Simulation summary

| Compound | Space group | Case | Theory | Remark | Result |
|---|---|---|---|---|---|
| amorphous In-Ga-Zn oxide (In:Ga:Zn = 1:2:1) | - | O atom (bonded to 1 In, 1 Ga and 1 Zn; 3.05 Å from the defect) at an O vacancy (charge +2; the missing O was bonded to 1 In and 2 Ga; nearest metals Ga at 2.0 Å, In at 2.4 Å, Ga at 3.0 Å, Ga at 3.1 Å and Ga at 3.2 Å) | DFT-r2SCAN | such values missed their lab check; a learned potential made the glass | quadrupole coupling C_Q of ¹⁷O 5.36 MHz; field-gradient asymmetry η 0.21 |
| RhAl | #221 | solute Mn atoms, chemical potentials bounded by the elemental phases or spontaneous vacancy formation, competing compounds not considered | optB86b-vdW on r²SCAN geometries | the same calculation in r2SCAN missed its lab check; this route is in doubt | equilibrium activation energy of diffusion by Rh vacancies, from its most stable site (Rh-rich) 6.96 eV; equilibrium activation energy of diffusion by Rh vacancies, from its most stable site (Al-rich) 3.25 eV |
| a shorted capacitor of tetragonal (P4mm) BaTiO3 (001) between Al(001) electrodes | - | 16 cation planes thick, ending in TiO2 below and BaO above, fcc Al strained to fit the film, started as one domain, polarized away from the top interface, planes counted from the interface that the polarization points away from | r²SCAN+rVV10 | not checked against measurements; an electrode reconstructed | mean cation Bader charge in cation plane 1 1.48 e; mean cation Bader charge in cation plane 2 2.22 e; mean cation Bader charge in cation plane 3 1.56 e; mean cation Bader charge in cation plane 4 2.26 e; mean cation Bader charge in cation plane 5 1.56 e; mean cation Bader charge in cation plane 6 2.27 e |
| Hf(NMe2)4 adsorbed on fluorinated wurtzite ZnO(0001), with 5.6 bridging F per nm² | - | molecular adsorption, coverage 0.92 nm⁻² | r²SCAN+rVV10 | the gap nearly closes, so it's sensitive to the cell and method; the slab has an unscreened polarization field; a bond of the surface opens | shortest bond from adsorbate Hf to surface F 2.17 Å; shortest bond from adsorbate N to surface Zn 2.03 Å; largest change in Hf-N bond length on adsorption 0.202 Å; largest change in C-N bond length on adsorption 0.026 Å |
| corundum (Al2O3) | - | C_O, net spin moment: 0 μB for charge +2, 1 μB for charge +1 | DFT-HSE06 | it has rearranged away from the named sites; a lower electronic state was found; one charge is never the lowest (negative U); such values missed their lab check | relaxation energy (charge +2, from the geometry of charge +1) 2.26 eV; Huang Rhys factor (charge +2, from the geometry of charge +1) 31; effective phonon energy (charge +2, along the +2/+1 configuration coordinate) 69 meV; relaxation energy (charge +1, from the geometry of charge +2) 4.44 eV; Huang Rhys factor (charge +1, from the geometry of charge +2) 79; effective phonon energy (charge +1, along the +2/+1 configuration coordinate) 53 meV |
| bare amorphous InGaZnO4 | - | Cl atom (bonded to Ta, and to Zn of the surface) of intact adsorbed TaCl5, coverage 0.86 per nm² | HSE06 ΔSCF on r²SCAN+rVV10 geometries | not checked against measurements; one small patch, and a learned potential made the glass; partly dissociated, with a bond stretched by over 18%; a bond of the surface opens | core-level Cl 2p3/2 binding-energy shift (relative to Cl bonded to Ta in gaseous TaCl5, a mean over 5 such atoms) -0.92 eV |
| Mo2C | #60 | Sb diffusing by the vacancy mechanism, on the Mo site, paired with a V_Mo, axes a < c < b | PBEsol on r²SCAN geometries | not checked against measurements; the host rearranges differently round the pair and the lone vacancy | solute-vacancy binding energy (positive if they attract) 2.11 eV |
| transition state of the gas-phase protolysis Rh(CH2CHCHCH2)Cp + CH3SH → Rh(CH2CHCHCH2)(CH3S) + CpH | - | on the singlet potential energy surface | ωB97X-D3(BJ) | - | Rh-C distance (breaking bond) 2.39 Å; Rh-C Mayer bond order (breaking bond) 0.69; H-S distance (breaking bond) 1.70 Å; H-S Mayer bond order (breaking bond) 0.42; Rh-S distance (forming bond) 2.32 Å; Rh-S Mayer bond order (forming bond) 0.72 |
| TaBr3I2 + HI → TaBr2I3 + HBr (gas-phase protonolysis) | - | - | r²SCAN-D4//ωB97X-D3(BJ) | the same calculation in ωB97M-V missed its lab check on activation energies | activation enthalpy at 298 K (from separated reactants, singlet path) 14.3 kJ/mol |
| the reaction Ru(CH3)Cp(CO)2* → Ru(CH2)Cp(CO)2* + H* on Ru(0001) precovered with 7.5 CO per nm² | - | 1.59 nm² cell | RPBE//rev-vdW-DF2 | - | energy of the transition state relative to the gas-phase reactant 1.88 eV; energy of the transition state less that on the clean surface, both relative to the gas 1.90 eV |
| a Ga vacancy near the interface of SiO2 on GaN(1-100) | - | 0.6 Å into the GaN from interface 2, at a site bonded to 3 N + 1 O | TASK | one site in one model; a metastable level in HSE06; a nearby site is lower; a lower state of another sort isn't counted; not converged with the cell's size; the same calculation in HSE06 missed its lab check | transition level above valence band of GaN (-2/-3) 2.21 eV |
| HfZrO4 | #7 | Rh_Hf, net spin moment: 0 μB for charge -1, 1 μB for charge -2 | DD-r²SCAN | a lower electronic state was found; the host also self-traps holes; such barriers missed their lab check, and real ones can be far lower | classical capture barrier from the configuration-coordinate curves (hole capture at charge -2) 1.53 eV; Marcus capture barrier (hole capture at charge -2) 0.92 eV |
| Ga-Zn-O in the amorphous phase (Ga:Zn at. ratio 1:1) | - | H atom (neighbours Ga at 1.62 Å (which has 3 O), Zn at 1.94 Å (3 O); nearest O at 2.85 and 2.87 Å) at an O vacancy holding one H (charge +1; as H on metal; the missing O was bonded to 2 Ga and 1 Zn; nearest metals Ga at 1.8 Å, Zn at 2.1 Å, Ga at 2.8 Å, Zn at 2.9 Å and Ga at 3.2 Å) | LAK on r²SCAN geometries | such values missed their lab check, which had only other elements; a learned potential made the glass | quadrupole coupling C_Q of ²H 0.078 MHz; field-gradient asymmetry η 0.11 |
| adsorbate-free Mo(110) | - | band of the rock of CH3 bonded to C (mixed with the wag of CH2 bonded to C and three Mo; C-C stretch of CH3 bonded to C; the higher in wavenumber of 2 such; one mode per cell) at the reacting site before the step Et* → CH2=CH2* + H* (earlier: Et is adsorbed alone), lateral cell size 1.1 nm² | r²SCAN+rVV10 | - | share of the named motion in the band 52 % |
| otherwise H-covered Si(110) | - | band of the Si-H stretch of SiH2 bonded to Cl and Ge (the lower in wavenumber of 2 such; one mode per cell) at the reacting site after the step SiH2Cl2(g) → SiH2Cl* + Cl* (at two bonded surface atoms (bare Si and bare Ge)), 1.3 nm² cell | DFT-PBEsol | not checked against measurements; the product may have lower forms; rough, from few k-points | infrared intensity (per cell, summed over both in-plane directions) 74 km/mol |
| (0001) surface of β-Si3N4 terminated by NH2 (6.0 nm⁻²) and NH (6.0 nm⁻²) | - | etch step (*N)2(*NH)SiBr + HF(g) → (*N)2(*NH)SiF + HBr(g) (HF replacing Br), periodic slab with a lateral area of 1.50 nm² | RPBE//r²SCAN+rVV10 | not checked against measurements | adsorption energy before reaction (negative if bound) -0.47 eV |